bare tetragonal SrTiO3(001), TiO2-ended, etch step F2(g) → F (on 1 O and 1 Ti) + F (on 1 Ti) (F2 breaking its F-F bond), 1.21 nm² cell by HSE06-D3(BJ)//r2SCAN+rVV10 (remark: not checked against measurements) => reaction energy from the separated reactants to the product -3.20 eV
Si0.5Ge0.5(100)-(2×1) surface, each dimer atom capped by one H, etch step (*Si)2(*SiH)GeH + HF(g) → (*Si)(*SiH)GeHF + *SiH (HF breaking the Ge-Si back bond), reactant-state bonds at one Ge centre: r(Ge–H) = 1.54 Å, r(Ge–Si) = 2.40/2.41/2.44 Å, cell area = 1.22 nm² by ωB97M-V//r2SCAN+rVV10 (remark: not checked against measurements; one random arrangement of the alloy) => adsorption energy of the reactant in the initial state, negative when bound -0.21 eV, reaction energy from the separated reactants to the product 0.28 eV
β-gallium oxide [C2/m], oxygen-site selenium, charge state 0, at the O site coordinated by 3 Ga at 1.84–1.94 Å by r²SCAN => net atomic charge from Bader analysis for one Ga atom 2.3 Å from the center of the defect 1.73 e, mean Bader charge per atom for 2 Ga atoms lying 2.4 Å from the defect center 1.86 e, mean Bader charge per atom for 2 O atoms lying 2.8 Å from the defect center -1.30 e, mean Bader charge per atom for 3 O atoms lying 2.9 Å from the defect center -1.31 e, mean Bader charge per atom for 2 Ga atoms lying 2.9 Å from the defect center 1.90 e, net atomic charge from Bader analysis for one O atom 3.1 Å from the center of the defect -1.30 e
single gas-phase pair of neutral Ag and I atoms, head-on approach along the lowest potential curve found, at the stated c.m. energy by scalar-relativistic ωB97M-V (remark: not checked against measurements) => distance of closest approach at 1000 eV 0.726 Å, distance of closest approach at 3000 eV 0.525 Å
Rh/B/Rh sandwich with fcc (111) leads and an B coverage of 3.6 atoms/nm², stack order bottom → top, close-packed atomic rows parallel, both electrodes aligned by r2SCAN + Landauer transport (remark: this method missed its lab check on sharp joins of pure metals; an idealized interface; it has moments that may be an artifact) => Sharvin-corrected specific resistance 0.129 fΩ m², average probability of electron reflection 21.9 %, ballistic Landauer conductance per unit area 1.697 ×10¹⁵ S/m²
reaction of [Cu(H2O)6]²⁺ with C5H7NO4²⁻ in water to give [Cu(C5H7NO4)(H2O)3] and 3 H2O, ligand, in any protonation state: L-glutamate by LC-ωPBE-D3(BJ)/SMD//B3LYP-D4 with no outer waters (remark: the same calculation in ωB97M-V/SMD missed its lab check; the method's mean absolute error on like measurements is 8.8 log units) => log10 of the association constant at 25 °C 26.3
on Ru(0001), the step Ru(CH3C(CH)C(CH2)CH3)(a) → Ru(a) + CH3C(CH)C(CH2)CH3(a) by rev-vdW-DF2 => Ru-C separation at the saddle point for the dissociating bond 2.23 Å, ν‡ (magnitude of the imaginary frequency, fixed slab) 109 1/cm, q_Bader(ads) at the TS -0.61 e, change in forward activation energy on including zero-point energy -0.05 eV
SiF3 adsorbed on Si-terminated t-MoSi2(112) by rev-vdW-DF2 => shortest bond between an Si atom of the adsorbate and an Si atom of the surface 2.33 Å, intramolecular F–Si bond length of the adsorbed species 1.60 Å
In3AlAs4 [P-43m], Si on As's site, an ordered alloy, in the growth that favours it most, with chemical potentials relative to the elements of 0 eV for Si and -0.72 eV for As by r2SCAN+rVV10 with HSE06 band edges (remark: not converged with the cell's size; not checked against measurements) => formation energy in the 0 charge state with the Fermi level at the valence band maximum 1.48 eV
amorphous InGaZnO4, In atom (bonded to 5 O; 3.78 Å from the defect) at an O vacancy holding one H (charge +1; as H on metal; the missing O was bonded to 2 In and 1 Ga; nearest metals Ga at 1.9 Å, In at 2.1 Å, In at 2.7 Å, In at 3.5 Å and In at 3.6 Å) by LAK on r2SCAN geometries (remark: such values missed their lab check, which had only other elements; a learned potential made the glass; the sign means little, as η is near 1) => ¹¹⁵In C_Q 84 MHz
zincblende boron phosphide [F-43m], boron-site antimony by r2SCAN with HSE06 band edges (remark: a further charge may be stable) => highest thermodynamically stable charge state 2 e, lowest stable defect charge state 0.00 e
the reaction SiClF3* → SiClF2* + F* on Si-terminated MnP-type RhSi(011) (axes b < a < c) by r2SCAN+rVV10//rev-vdW-DF2 (remark: the same calculation in rev-vdW-DF2 missed its lab check) => Ea from the adsorbed reactant 0.73 eV, energy of the activated complex relative to the reactant in the gas phase 0.36 eV